DFT results

cyclo[C(CH2)CHCCHCH] on the Al-terminated D0₂₃-ZrAl3 (110) facet
functional: RPBE//rev-vdW-DF2
remark: the same calculation in rev-vdW-DF2 missed its lab check
ΔE_form (ref. CH4(g) and H2(g)): 8.16 eV

unsupported 6-cation-layer Hf0.5Zr0.5O2 (001) slab cleaved from the monoclinic P21/c phase, Hf and Zr alternating by plane, 2×1 in-plane cell, bare surfaces, substitutional Sc on Hf (2) and O vacancies (1) per 53 Å² cell, dopants in the subsurface cation layer at the face with the lower undoped vacuum level
functional: LDA on r2SCAN+rVV10 geometries
remark: not checked against measurements
Sc substitution energy, bixbyite-structure Sc2O3 consumed and monoclinic HfO2 produced: 0.481 eV per Sc
doping-induced change in the vacuum-level step (face with the higher undoped vacuum level minus face with the lower): -0.40 eV

isolated slab with 6 metal-atom layers built from bulk ferroelectric Pca21 HfO2 in the (100) orientation, polar axis along c, 1×2 cell, no passivation, 1 Hf replaced by Ta and 1 O replaced by N per 51 Å² cell, dopants in the first cation layer
functional: LDA on r2SCAN+rVV10 geometries
remark: the same calculation in r2SCAN+rVV10 missed its lab check; the doped film is only metastable with the dopants in the middle
tantalum segregation energy relative to the mid-slab position, negative values favorable: -0.761 eV per Ta

the aqueous conversion of [WO2(C6H4NO2)(OH)2]⁻ (distorted octahedral, singlet, ligand bound by 1 carboxyl O and 1 ring N) to [WO3(C6H4NO2)(H2O)]⁻ (octahedral, singlet, ligand bound by 1 carboxyl O and 1 ring N), balanced by liquid water; ligand, in any protonation state: picolinate
functional: PBE0-D3(BJ)/SMD//B3LYP-D4 with no outer waters
remark: not checked against measurements
standard Gibbs energy change at 25 °C: 11.7 kJ mol⁻¹